ZrIr₂Si₂ (space group P4/nmm, No. 129) was studied in r2SCAN, where its spectral reflectance R(λ) at 450 nm equals 49 %, its spectral reflectance R(λ) at 550 nm equals 50 %, its spectral reflectance R(λ) at 633 nm equals 43 % and its spectral reflectance R(λ) at 650 nm equals 42 %.